Within LDA, orthorhombic GaInAlN3 (No. 44) is found to have a computed minimum direct energy gap of 1.046 eV.

Within GGA-PBEsol, ilmenite-type ZnGeO3 (R-3) is found to have a computed minimum direct energy gap of 2.212 eV.